First-principles data

Calculations on the (Mg_Ga + Hf_Ga) pair at the 180° (21-30) DW in wz-GaN (IDB* domain wall, kink-to-kink distance 2½ cells, step carried by the kinks already present, charge 0, two-site defect at (0.333, 0.667, 0) and (-0.667, -0.333, 0) of the nonpolar parent unit cell, planar defect density of 1 per 87 Å² of wall) with r2SCAN+rVV10 yield a distance from Mg to its nearest bonded neighbor at the lowest-energy domain-wall site of 1.99 Å, an AIM charge of Mg (Bader partitioning) at its optimal site at the domain wall of 1.70 e, a distance from Hf to its nearest bonded neighbor at the lowest-energy domain-wall site of 1.97 Å, an AIM charge of Hf (Bader partitioning) at its optimal site at the domain wall of 2.33 e, a d_min(Mg) in the preferred domain of 2.00 Å and a Bader partial charge of the magnesium atom in its preferred domain of 1.70 e.